Formula  Space group  Case  Theory  Remark  Result
NdTe  -  (001)-cut slab, ~10 Å thick, outermost Nd replaced by Mn  hybrid DFT (HSE06)  -  electron spin polarization in an energy window around E_F 1.80 %; maximum spin magnetic moment on a single atom 4.666 μB
Sn2As2Te5  P-3m1, trigonal  Bi_{Te} (next to 3 As), 1-in-20 replacement  vdW-DF3-opt1  -  computed ε(lowest unoccupied) − ε(highest occupied) 0.000 eV
MoRh6Sn  P4/mmm, tetragonal  Bi_{Sn}, 1-in-4 replacement  BEEF-vdW  -  electronic DOS in a window of about ±0.4 eV centered on the Fermi energy 0.741 states/eV per atom
Nb2Au(100) surface  P4/nmm, tetragonal  5.0 Å slab  DFT (r2SCAN)  -  surface energy γ 2.15 J m-2
Hf3TiPd2(110) surface  P4mm, tetragonal  9.1 Å slab  DFT (PBEsol)  -  WF 3.99 eV
BaAlSiF(101) surface  P4/nmm, tetragonal  11.5 Å slab  hybrid DFT (HSE06)  doubtful: it includes the strain energy of another functional's geometry  surface energy γ 0.61 J m-2
Hf2N(10-10) surface  P-3m1, trigonal  8.3 Å slab  DFT (PBEsol)  -  WF 3.59 eV
CaCu2O3  Pmmn, orthorhombic  -  DFT (PBEsol)  -  electronic DOS in a window of about ±0.4 eV centered on the Fermi energy 0.310 states/eV per atom
Ga4Al3In3P4Sb6  Cm, monoclinic  -  DFT (r2SCAN)  -  directionally averaged hole effective mass (harmonic mean) 0.163 m_e; mixing energy relative to Ga2Al3P2Sb3 and Ga2In3P2Sb3 in the R3m structure -0.589 meV atom⁻¹
Cs2Fe2I5Br  Cm, monoclinic  -  DFT (r2SCAN)  -  enthalpy of formation -1.15 eV per atom
NaO  Cmce, orthorhombic  neutral F_{i}, 32-atom simulation cell  DFT (r2SCAN)  -  computed largest E_g near the Fermi energy 3.093 eV; computed ε(lowest unoccupied) − ε(highest occupied) 0.000 eV
HfCu4Zn4  I4/mmm  -  rev-vdW-DF2  -  electronic DOS in a window of about ±0.2 eV centered on the Fermi energy 0.307 states/eV per atom
Pt5Sn  C2/m  (100) surface, 16.7 Å film  r²SCAN+SOC  -  WF 5.08 eV
InAl6Sb7  R3m, rhombohedral  Ga_{In}, 1-in-4 replacement  hybrid DFT (HSE06)  -  computed largest E_g near the Fermi energy 1.504 eV; computed ε(lowest unoccupied) − ε(highest occupied) 1.504 eV
NiRe2O8  P-3m1  sheet, 1 layer  rVV10  -  CBM depth below vacuum 6.09 eV
NbWTi2O8  Pmmm, orthorhombic  -  PBEsol+DMFT  -  max. long-lived d moment (PM state) 0.114 μB; maximum equal-time d-shell moment 1.405 μB